HSE06 on r2SCAN geometries run on InP (F-43m) at a substitutional Bi doping level of 6.1×10²⁰ cm⁻³ (P-site dopant fraction x = 3.12%), periodically arranged neutral impurities, cell dimensions from r2SCAN+rVV10 for the undoped crystal, no spin-orbit interaction (remark: not checked against measurements) finished: mean energy of the Bi p level in the valence band (above the valence band edge) = -0.75 eV, bottom of the Bi p level in the valence band (above the valence band edge) = -0.75 eV, top of the Bi p level in the valence band (above the valence band edge) = -0.75 eV, filling of the Bi p level in the valence band = 100 %, share on Bi of the Bi p level in the valence band = 26 %
HSE06 on r2SCAN geometries run on 3C-SiC (F-43m) at a substitutional Bi doping level of 7.6×10²⁰/cm³ (1.56% of C sites), neutral dopants in a periodic supercell, undoped r2SCAN lattice parameters, without SOC (remark: not checked against measurements; the valence band edge is ill-defined) finished: mean energy of the Bi p level in the valence band (above the valence band edge) = -0.19 eV, bottom of the Bi p level in the valence band (above the valence band edge) = -0.21 eV, top of the Bi p level in the valence band (above the valence band edge) = -0.17 eV, filling of the Bi p level in the valence band = 100 %, share on Bi of the Bi p level in the valence band = 34 %